DFT results

Compound, Symmetry, Functional, Remark, Formation energy [eV per atom]
I5 In2 Tl3, C2/m, r²SCAN, -, -0.77
Cd1 Hg1 Mn2 Te4, P3m1, LDA, not the ground state, -0.05
Ru1 Y3 Zn2, P4/mmm, vdW-DF3-opt2, -, -0.40
Bi1 I6 In1 Rb2, R-3, PET-MAD-S 1.6+D3(BJ) (machine-learned potential), -, -1.23